{"compound": "hydroxylated monoclinic ZrO2(-111), with 4.5 bridging OH per nm²", "system": "surface O atom (bonded to 3 Zr, and to Hf of the adsorbate; 0.6 Å below the adsorbate-free surface's top heavy atom) beside intact adsorbed HfI4, coverage 0.75 per nm²", "method": "r²SCAN+rVV10", "remark": "a bond of the surface opens", "smallest bonded O–Zr distance [Å]": 2.23, "d_max(O–Zr) [Å]": 2.78, "O–Hf(ads) bond length [Å]": 2.06}